- Li5AgO2S (P4/mmm): PBEsol minimum optical phonon frequency ω_min at the Γ point (imaginary modes negative) 114.9 1/cm, mean clamped-ion dielectric constant 4.170
- InGaZnO4 (R3m), +0.75% biaxial strain in the (0001) plane: PBE atomic volume 12.2 Å3/atom
- LiCu3Cr2F12 (lithium copper chromium fluoride) (Cmmm): r2SCAN maximum site-projected spin moment 2.900 Bohr magnetons
- rhombohedral antimony, -0.5% strain applied along the [11-20] axis: MS2 (remark: doubtful) D(E) averaged from about 0.2 eV below to about 0.2 eV above EF 0.115 states/eV per atom